Simulation summary

Bis(ethylbenzene)molybdenum adsorbed on pristine C54-TiSi2(001) (1.57 nm² surface unit cell) was studied in r2SCAN+rVV10 (remark: the adsorbed molecule has a nearly broken bond; the slab has a lower form), where its shortest distance from the molecule's Mo to the surface's Si equals 2.49 Å, its shortest distance from the molecule's H to the surface's Ti equals 1.92 Å, its shortest distance from the molecule's C to the surface's Ti equals 2.42 Å, its elongation of the molecule's most stretched Mo-C bond on adsorption equals 81 % and its net Bader charge of the adsorbed molecule equals -0.41 e.